Compound & Space group & System & Theory & Remark & Surface energy σ [J/m²] \\
\hline
BaY2S3 & P-3m1 & (10-10) surface, 13.8 Å film & MACE-MPA-0 (machine-learned potential) & - & 1.1 \\
(101) La2NiAl4Ge2 surface & #139 & 16.6 Å film & vdW-DF3-opt1 & doubtful: it includes the strain energy of another functional's geometry & 1.3 \\
(100) NbNiAl2 surface & #119 & 7.5 Å film & LDA & doubtful: it includes the strain energy of another functional's geometry & 2.0 \\
(100) CsNa2TaS4 surface & #121 & 14.4 Å film & HSE & - & 0.2 \\
(110) alpha-manganese dioxide surface & - & 20.6 Å film & PET-OMat-S (machine-learned potential) & not the ground state & 0.7 \\
(100) WRu3 surface & #139 & 5.7 Å film & MACE-MPA-0 (machine-learned potential) & - & 3.1 \\
(10-10) WTiC2 surface & #157 & 5.9 Å film & TM & doubtful: it includes the strain energy of another functional's geometry & 2.6 \\
(100) YIr3 surface & #12 & 4.3 Å film & r²SCAN+rVV10 & - & 2.4 \\
(110) NbMoCr2C2 surface & #99 & 6.5 Å film & TM & doubtful: it includes the strain energy of another functional's geometry & 2.2 \\
Bi2Se3 & R-3c & (0001) surface, 6.5 Å film & LDA & doubtful: it includes the strain energy of another functional's geometry & 0.4 \\
(110) Hf3MoRu2 surface & #123 & 4.5 Å film & r²SCAN & - & 2.3 \\
(110) V8Ru surface & #139 & 12.6 Å film & r²SCAN+SOC & - & 2.9 \\